divanadium nitride (V2N) [#162], migration of the Ti interstitial by r²SCAN (remark: not checked against measurements) → energy cost of the true interstitial over the most stable form, where it replaces a host atom on its site 0.91 eV